First-principles data

1. MgCd3Zn2Te2S4 (Cm): HSE06 density 4.657 g/cm³, mean distance to the nearest neighbour 2.484 Å, lattice constant a 21.92 Å, lattice constant b 4.186 Å, lattice constant c 6.806 Å, β of the conventional cell 90.35 °
2. Zr4InN3 (P63/mmc, no. 194), neutral native indium interstitial, vs. pure elements, 48 atoms/cell: r2SCAN+SOC formation energy 4.14 eV
3. CaMgAl4 (F-43m, no. 216), neutral aluminum-site vacancy, vs. pure elements, 48 atoms/cell: SOGGA (remark: doubtful) formation energy 0.93 eV
4. InGa3TeSe3 (Cm, no. 8): HSE06+D3 mean spacing of the layers 8.509 Å
5. Cd2HgS3 (P63mc), Ga substituting for Cd (site 2 of 2), 1 in 12: r²SCAN lattice constant a 4.181 Å, lattice constant c 20.24 Å, mean distance from the doped site to its 4 nearest neighbours 2.332 Å, change in volume per atom -0.278 %
6. KCdSbCl6 (P312, no. 149): N12 electron effective mass 1.32 electron masses
7. La3YIn4 (P4/mmm, no. 123), neutral antisite indium on the lanthanum sublattice (8-fold site), supercell of 32 atoms: r²SCAN mean outward shift of the defect site's first shell of neighbours -0.206 Å, largest shift of a host atom 0.208 Å
8. In7GaSe8 (Cm), sheet, 2 layers: r2SCAN+D3(BJ) (remark: doubtful) electron affinity 4.31 eV